First-principles data

Q: What does PET-MAD (a learned potential) give for oxygen on Ag(111) at +6% strain?
A: The O adsorption energy at 1/4 ML coverage is -1.74 eV, the differential Ead of O (θ from 1/4 to 1/2 ML) is -0.646 eV, the differential O chemisorption energy (1/2 → 1 ML) is 0.736 eV and the perpendicular O–substrate stretch at θ = 1/4 ML is 275 1/cm.

Q: What does PET-MAD (a learned potential) give for chemisorbed O on 1 ML Au/Os(0001)?
A: The O adsorption energy at 1/4 ML coverage is -0.671 eV, the differential Ead of O (θ from 1/4 to 1/2 ML) is 0.35 eV, the differential O chemisorption energy (1/2 → 1 ML) is 1.25 eV and the perpendicular O–substrate stretch at θ = 1/4 ML is 431 1/cm.